Computed values

Task: estimate the DD-r2SCANH with spin-orbit coupling result for rhombohedral CsAs$_4$O$_6$Cl [R3m].
Answer: computed band gap 6.1 eV

Q: What does r2SCAN+U give for ScCrF6 [R32]?
A: The magnetic moment is 0.0 μ_B/atom.

Task: estimate the DFT-LDA result for tetragonal Tl$_2$Pb$_2$Te$_3$ [I$\bar{4}$].
Answer: density 9.17 g/cm3

Task: estimate the r2SCAN meta-GGA result for LiRhAs [P4/nmm].
Answer: density 6.38 g/cm3, decomposition energy ΔE$_d$ (compound minus competing phases) -28 meV per atom, cohesion energy 3.99 eV/atom and density of states at the Fermi level 0.60 per eV per atom

Task: estimate the r2SCAN meta-GGA result for NaBaAl2Si2 [P-3m1].
Answer: shear elastic modulus 29 GPa and tensile modulus 70 GPa

Task: estimate the r2SCAN meta-GGA result for CaEu2Cl2F4 [I4/mmm].
Answer: magnetic moment 1.6 μ_B/atom

Task: estimate the r2SCAN+U result for tetragonal AuMoF$_8$ [I$\bar{4}$m2].
Answer: density 5.02 g/cm3 and decomposition energy ΔE$_d$ (compound minus competing phases) 87 meV per atom

Q: What does HSEsol give for orthorhombic K$_2$TiTeS$_2$ [Cmcm]?
A: The average volume per atom is 28 Å^3/atom.